## Sb2SeTe2 (space group No. 160), ultrathin sheet, 1L
PBE+D4 results
remark: doubtful
ionization potential: 5.41 eV

## Cd3Se2Te (space group No. 156), (11-20) face, 4.4 Å slab
DFT-PBEsol results
ionization potential: 5.59 eV